LiLa5Si4 (space group Amm2) by MACE-MPA-0 (machine-learned potential) (remark: doubtful: the cell and its end members may not have kept one structure) → ΔH_mix relative to La3Si2 (P4/mbm) and Li3Si2 (P4/mbm) 27.72 meV/atom
Li3La3Si4 (space group Amm2) by PBE (remark: doubtful: the cell and its end members may not have kept one structure) → ΔH_mix relative to La3Si2 (P4/mbm) and Li3Si2 (P4/mbm) 163.6 meV/atom